1. NbTiSnS6 (P3m1): HSE density of states within about 0.2 eV of the Fermi level 0.205 states/eV per atom
2. CdSe₂Sn₂Te (I4/mmm, no. 139): PET-OMat-S (machine-learned potential) formation energy -0.4 eV per atom
3. Ca3AlNSb2 (Immm): HSE (remark: doubtful: it includes the strain energy of another functional's geometry) formation energy -0.9 eV per atom
4. C₁₀H₈FNO₂S (P1̄, no. 2): HSE06+D3 computed smallest direct gap 5.273 eV